Simulation summary

adsorbate-free ZnO(10-10) (wurtzite), recoil ejection of Zn from the surface, 10.81 eV recoil of an Zn lying 0.34 Å below the topmost atom (3 Zn-O bonds to the surface) at 50° to the outward normal, random open azimuth, 1.34 nm² supercell, 0 K, one trajectory | r²SCAN molecular dynamics (remark: may be off, as the trajectory didn't conserve energy well) | greatest force pulling the Zn back: 2.84 eV/Å | rise of the Zn at the greatest force: 1.05 Å | angle of its flight from the normal (as the Zn comes clear): 69 degrees | kinetic energy of its lateral motion (as the Zn comes clear): 2.44 eV | kinetic energy of the slab (as the Zn comes clear): 1.37 eV | largest displacement in the slab (as the Zn comes clear): 0.90 Å